Task: estimate the PET-OMat, on slabs that it relaxed and DFT didn't result for Ba$_{4}$Gd$_{2}$Co$_{2}$O$_{11}$ (space group C2).
Answer: ⟨γ⟩_Wulff (MLIP-only slab relaxation) 0.70 J m⁻², A$_{hkl}$/A$_{total}$ of the dominant {hkl} form in the Wulff construction (MLIP-only slab relaxation) 20 %, flatness of the equilibrium crystal shape from slabs relaxed only with a machine-learned interatomic potential 1.08, elongation of the equilibrium crystal shape from slabs relaxed only with a machine-learning interatomic potential 1.04 and Wulff particle sphericity Ψ (slabs relaxed by MLFF only) 0.94